Calculations on the (110) surface plane of CrMn₂Ga intermetallic (space group P4/mmm) (4.0-Å-thick slab) with r2SCAN yield a net moment of 3.12 μB per atom. With r2SCAN, we obtain for ordered Ni₃In₀.₅Ga₀.₅ (space group P4/mmm) a net moment of 0.22 μB per atom. With PBEsol, we obtain for the (010) surface of IrCoNiAl3 (space group Amm2) (6.2 Å film) a net moment of 0.00 μB per atom. Calculations on the (110) surface plane of PdNi₄ intermetallic (space group I4/m) (4.0-Å-thick slab) with HSE06 yield a net moment of 0.81 μB per atom. Calculations on La4Fe2AlGaC2 (space group I4/mmm) with LDA+SOC yield a net moment of 0.02 μB per atom. Calculations on TaMnNi₅Rh intermetallic (space group Pmmm) with PBEsol+SOC yield a net moment of 0.53 μB per atom. Calculations on Ti4Cu3Ag3 (space group Amm2) with HISS (remark: not the ground state) yield a net moment of 0.51 μB per atom. With LDA, we obtain for a (0001) film of Ir3Rh (about 11 Å thick, with Co for the outermost Ir) a net moment of 0.65 μB per atom. Calculations on the (110) surface plane of Fe₂Ir intermetallic (space group C2/m) (7.9-Å-thick slab) with HISS (remark: doubtful: the run may have ended in a false, metastable or unconverged electronic or spin state) yield a net moment of 2.56 μB per atom. Calculations on the (001) surface plane of molybdenum vanadium oxide (Mo₂VO₆) (space group P4₂/mnm) (4.2-Å-thick slab) with HSE06 yield a net moment of 0.33 μB per atom. Calculations on a thin film exposing the (010) face of Mn₂Ir intermetallic (ca. 7 Å thick, outermost iridium exchanged for cobalt) with r2SCAN yield a net moment of 3.13 μB per atom. With LDA, we obtain for the (110) surface plane of Pt₄Ni intermetallic (space group I4/m) (4.3-Å-thick slab) a net moment of 0.36 μB per atom. With PBEsol, we obtain for B2 Ge1 Mn5 (space group I4/mcm) a net moment of 0.96 μB per atom. With PBEsol, we obtain for Y2V2O7 (space group C2/m) a net moment of 0.18 μB per atom. With PBEsol, we obtain for terbium zirconium antimonide (TbZrSb) (space group I4/mmm) a net moment of 2.06 μB per atom. With r2SCAN, we obtain for a two-dimensional structure of Ge1 Se3 Ti1 (space group R3̄) (2-layer slab) a net moment of 0.00 μB per atom. Calculations on the (001) surface plane of copper manganese bismuth selenide (CuMnBiSe₃) (space group P2₁/m) (16.5-Å-thick slab) with HSE06 (remark: not the ground state) yield a net moment of 0.83 μB per atom. With PBEsol, we obtain for lithium vanadium fluoride (LiVF₄) (space group Cmmm) a net moment of 0.33 μB per atom. Calculations on RhCo intermetallic (space group P3̄m1) with HSE06 yield a net moment of 1.27 μB per atom. Calculations on the (100) surface plane of iron oxide (Fe₅O₈) (space group C2/m) (9.5-Å-thick slab) with HSE12s yield a net moment of 1.38 μB per atom. Calculations on the (11-20) surface of Fe2CoNi (space group R3m) (6.2 Å film) with PBEsol yield a net moment of 1.96 μB per atom. With r2SCAN, we obtain for the (010) C1 Fe2 Sc2 Sn2 surface (space group C2/m) (5.1-Å-thick slab) a net moment of 0.52 μB per atom. With r2SCAN, we obtain for the (110) surface of Fe5Al4Si (space group P4/mmm) (6.0 Å film) a net moment of 0.99 μB per atom. With r2SCAN, we obtain for the (110) surface plane of strontium molybdenum fluoride (SrMoF₆) (space group I4/m) (8.7-Å-thick slab) a net moment of 0.25 μB per atom.